DFT results

## rhombohedral Na$_{2}$YTlBr$_{6}$ (R3), neutral vacant Br site (site 1 of 2), calculated in a cell of 40 atoms
DD-RSH-CAM results
calculated largest energy gap near the Fermi level: 3.402 eV
calculated E$_{LUMO}$ − E$_{HOMO}$: 2.219 eV
net spin magnetic moment per cell: 1 μB
max. atomic spin moment m$_{s}$: 0.131 μB